Calculations on an As_i center in ScAl7N8 (space group Cm) (chemically ordered alloy) with HSE06 hybrid DFT (remark: the guest may have taken a host atom's site) yield a shortest As–Al bond length, q = -3 of 2.26 Å.

With DD-RSH-CAM, we obtain for an As_i center in alpha-AlF3 (remark: the guest may have taken a host atom's site; this charge state isn't settled) a shortest As–Al bond length, q = -2 of 2.28 Å.